{"formula": "gas-phase reaction PH2Br → PH + HBr", "xc": "r2SCAN-D4//ωB97M-V", "remark": "not checked against measurements; the products need a change of spin", "single-step barrier height in enthalpy at 298 K [kJ/mol]": 287.2}
{"formula": "the gas-phase reaction Al(C2H5)2(EtCp) → Al(C2H5)2(CH3) + cyclo[C(CH2)CHCHCHCH]", "xc": "ωB97M-V//PBE0-D3(BJ)", "remark": "this method missed its lab check on main-group barriers; a bond opens before this saddle, over an unknown barrier", "activation enthalpy of an individual reaction step at 298 K [kJ/mol]": 202.7}
{"formula": "the gas-phase ligand exchange HfI4 + Si2H6 → HfHI3 + SiH3SiH2I", "xc": "CCSD(T)//ωB97X-D3(BJ)", "remark": "not checked against measurements; the saddle lies below the separated products; its basis overbinds saddles with such heavy atoms, so the barrier is probably too low", "H(TS) − H(separated reactants) at 298 K on the singlet (S = 0) surface [kJ/mol]": 93.4}
{"formula": "gas-phase reaction HfI4 + HOSiH2OSiH2OH → Hf(OSiH2OSiH2OH)I3 + HI", "case": "second reactant: a molecular model of a pair of neighbouring silanols; surface modeled: silica", "xc": "PW6B95-D3(BJ)//ωB97X-D3(BJ)", "remark": "not checked against measurements; a proton relay through the neighboring OH wasn't searched, and can be far lower; another of the model's groups binds in the highest saddle, which may lie too low", "H(TS) − H(separated reactants) at 298 K on the singlet (S = 0) surface [kJ/mol]": -62.2}
{"formula": "the gas-phase reaction Zr(NEtMe)4 → Zr(NHMe)(NEtMe)3 + C2H4", "xc": "ωB97M(2)//PBE0-D3(BJ)", "remark": "not checked against measurements", "single-step barrier height in enthalpy at 298 K [kJ/mol]": 265.6}
{"formula": "the gas-phase reaction AsCl3 + HF → AsFCl2 + HCl", "xc": "ωB97M(2)//PBE0-D3(BJ)", "remark": "not checked against measurements; the barrier from the reactants' complex may be much higher", "one-step enthalpic barrier at 298 K, measured from the isolated reactants [kJ/mol]": 108.9}
{"formula": "gas-phase reaction AsH2(NiPr2) → AsH2(NHiPr) + propene", "xc": "PBE0-D3(BJ)", "remark": "not checked against measurements", "single-step barrier height in enthalpy at 298 K [kJ/mol]": 256.3, "entropy of activation at 298 K and 1 bar (one step) [J/(mol K)]": -2}
{"formula": "the gas-phase ligand exchange NbF5 + BCl3 → NbClF4 + BCl2F", "xc": "ωB97M-V//ωB97X-D3(BJ)", "remark": "not checked against measurements", "H(TS) − H(separated reactants) at 298 K on the singlet (S = 0) surface [kJ/mol]": -6.8}
{"formula": "gas-phase reaction Pt(CH3)2(CO)2 → Pt(CO)2 + C2H6", "xc": "CCSD(T)//PBE0-D3(BJ)", "remark": "the same calculation in ωB97M-V missed its lab check on main-group barriers", "activation enthalpy of an individual reaction step at 298 K [kJ/mol]": 194.1}
{"formula": "gas-phase reaction MoH2Cp2 + Si(OH)(OSiH3)3 → MoH(OSi(OSiH3)3)Cp2 + H2", "case": "second reactant: a molecular model of a lone silanol; surface modeled: silica", "xc": "ωB97M-V//ωB97X-D3(BJ)", "remark": "not checked against measurements", "H(TS) − H(separated reactants) at 298 K on the singlet (S = 0) surface [kJ/mol]": 145.5}
{"formula": "protonolysis reaction NiCl₂(g) + HCOOH(g) → Ni(HCOO)Cl(g) + HCl(g)", "xc": "r2SCAN-D4//ωB97X-D3(BJ)", "remark": "the same calculation in ωB97M-V missed its lab check on activation energies; the saddle lies below the separated products", "ΔH‡(298 K) relative to separated reactants on the triplet surface [kJ/mol]": -34.1}
{"formula": "gas-phase reaction CH3CH(CH3)OH → CH3CHCH2 + H2O", "xc": "CCSD(T)//PBE0-D3(BJ)", "remark": "the same calculation in ωB97M-V missed its lab check on main-group barriers", "activation enthalpy of an individual reaction step at 298 K [kJ/mol]": 271.5}
{"formula": "the gas-phase reaction H2O + SiCl(OSiH3)3 → HCl + Si(OH)(OSiH3)3", "case": "second reactant: a molecular model of a chloride; surface modeled: silica", "xc": "CCSD(T)//ωB97X-D3(BJ)", "remark": "not checked against measurements", "H(TS) − H(separated reactants) at 298 K on the singlet (S = 0) surface [kJ/mol]": 73.9}
{"formula": "gas-phase reaction AlH2(OSiMe3) → AlH + SiMe3(OH)", "xc": "ωB97M-V//PBE0-D3(BJ)", "remark": "not checked against measurements", "single-step barrier height in enthalpy at 298 K [kJ/mol]": 310.8, "Gibbs free energy of activation at 298 K and 1 bar (one step) [kJ/mol]": 313, "Gibbs free energy of activation at 500 K and 1 bar (one step) [kJ/mol]": 314, "Gibbs free energy of activation at 700 K and 1 bar (one step) [kJ/mol]": 316}
{"formula": "gas-phase reaction AlH2(CH2CHCH2) → AlH + CH3CHCH2", "xc": "ωB97M-V//PBE0-D3(BJ)", "remark": "this method missed its lab check on main-group barriers", "activation enthalpy of an individual reaction step at 298 K [kJ/mol]": 129.1}
{"formula": "gas-phase reaction Zn(OtBu)2 + NH3 → Zn(NH2)(OtBu) + tBuOH", "xc": "ωB97M(2)//PBE0-D3(BJ)", "remark": "not checked against measurements; the saddle lies below the separated products; the reactants first form a complex; the barrier from the reactants' complex may be much higher", "one-step enthalpic barrier at 298 K, measured from the isolated reactants [kJ/mol]": -0.7}